## tetragonal WPt6Cu (P4/mmm), Ag_{Cu} center, 1 in 4
PET-OMat-S (machine-learned potential) results
substitution energy: 0.39 eV

## tetragonal YRuIrB2 (I-4m2), Ag_{Ru} center, 1 in 5
DFT (PBEsol) results
substitution energy: 1.87 eV

## tetragonal MnPdNiAu (I-4m2), Pt_{Ni} center, 1 in 8
DFT (PBEsol) results
substitution energy: -0.28 eV

## A15 V3As (Pm-3n), Ti substituting for V, 1 in 24
hybrid DFT (HSE06) results
remark: doubtful: it includes the strain energy of another functional's geometry
substitution energy: 0.41 eV

## rhombohedral In3Ga4AlN8 (R3m), Pb_{In} center (site 2 of 3), 1 in 9
r2SCAN+rVV10 results
substitution energy: 2.45 eV

## Ca2Zn3Ga4Si (C222), Sn substituting for Ga (site 3 of 3), 1 in 12
hybrid DFT (HSE06) results
substitution energy: 0.60 eV

## AuSn4Sb3 (Pmn21), Ga substituting for Sn (site 1 of 3), 1 in 16
hybrid DFT (HSE06) results
remark: doubtful: it includes the strain energy of another functional's geometry
substitution energy: 0.00 eV

## triclinic In6GaAs7 (P1), Te_{As} center (site 3 of 4), 1 in 14
hybrid DFT (HSE06) results
remark: doubtful: it includes the strain energy of another functional's geometry
substitution energy: 0.69 eV

## Cu3AsS4 (I-42m), Mn substituting for Cu (site 1 of 2), 1 in 12
DFT (PBEsol) results
substitution energy: -0.15 eV

## trigonal GeBi2Sb2Te7 (P-3m1), Cl_{Te} center (next to 3 Sb), 1 in 21
PET-OMAD-S (machine-learned potential) results
remark: doubtful: it includes the strain energy of another functional's geometry
substitution energy: -0.52 eV

## Na3InCl6 (R3), Hg substituting for Na (site 3 of 3), 1 in 9
SCAN results
remark: doubtful: it includes the strain energy of another functional's geometry
substitution energy: 4.05 eV

## CsNaTiO3 (Cmcm), H substituting for O (6-fold site), 1 in 18
DFT (PBEsol) results
substitution energy: 5.33 eV

## tetragonal diplatinum silicide (I4/mmm), Mn_{Si} center, 1 in 8
r2SCAN-L results
remark: doubtful: it includes the strain energy of another functional's geometry
substitution energy: 1.04 eV

## 6H-BaRuO3 (P63/mmc), La substituting for Ba (site 1 of 2), 1 in 6
DFT (r2SCAN) results
substitution energy: -1.58 eV

## tetragonal Ca8As5S (I-4), Al_{As} center (site 2 of 2), 1 in 10
SOGGA11 results
substitution energy: 1.68 eV

## monoclinic CuAlSeTe (Cc), Cl_{Te} center, 1 in 8
hybrid DFT (HSE06) results
remark: doubtful: it includes the strain energy of another functional's geometry
substitution energy: 1.30 eV

## tetragonal NiZrGeAs (P4/nmm), Co_{Ni} center, 1 in 8
r2SCAN+rVV10 results
substitution energy: 0.03 eV

## triclinic ordered Ta0.375Nb0.625P (P1), Si_{P} center (site 1 of 5), 1 in 16
DFT (PBEsol) results
substitution energy: 1.64 eV

## monoclinic Pb5Sn2S5Se2 (Cm), Al_{Pb} center (site 1 of 5), 1 in 15
DFT (PBEsol) results
substitution energy: 0.02 eV

## rhombohedral Co3NiAs3S5 (R3), Cr_{Co} center, 1 in 6
DFT (LDA) results
remark: doubtful: it includes the strain energy of another functional's geometry
substitution energy: 0.06 eV

## tetragonal tin disulfide (I4_1/amd), Ir_{Sn} center, 1 in 8
PET-OMat-S+D3(BJ) (machine-learned potential) results
substitution energy: 0.18 eV

## tetragonal Au4Cu (I4/mmm), Pt_{Au} center (next to 8 Au and 4 Cu), 1 in 20
r2SCAN+SOC results
remark: doubtful: it includes the strain energy of another functional's geometry
substitution energy: -0.13 eV

## hexagonal NbMoAlC (P6_3mc), Ti_{Mo} center, 1 in 8
MACE-MPA-0 (machine-learned potential) results
substitution energy: -1.63 eV

## Mg2La3In (C2/m), Cd substituting for In, 1 in 4
r2SCAN+SOC results
remark: doubtful: it includes the strain energy of another functional's geometry
substitution energy: 0.60 eV